First-principles data

Within PBEsol+SOC, trigonal Gd2CN2O2 (P-3m1) is found to have a largest spin moment on one atom of 6.738 μB and a largest orbital moment on one atom, in size of 0.015 μB.